Simulation summary

We ran transition-state theory on r2SCAN+rVV10 (no better than guessing on published processes) on the initial uptake of dichlorobis(cyclopentadienyl)hafnium after the inhibitor aniline (100 Pa; a full layer wherever it stays) on bare W(110) versus amorphous Si₃N₄ with surface densities of 4.3 nm⁻² NH₂ and 4.3 nm⁻² NH (precursor at 10 Pa) (remark: this method missed its lab check on sticking probabilities; first steps on ideal surfaces, not a film's selectivity; one patch of a glass that a learned potential made; the reference surface relaxed to a lower form; the slab has a lower form; this approach missed its lab check on selectivity; uptake on W(110) may be too high) and found that its orders of magnitude by which uptake on W(110) is faster than on Si₃N₄ at 150 °C is 8.2, its orders of magnitude by which uptake on W(110) is faster than on Si₃N₄ at 250 °C is 6.9 and its orders of magnitude by which uptake on W(110) is faster than on Si₃N₄ at 350 °C is 5.8.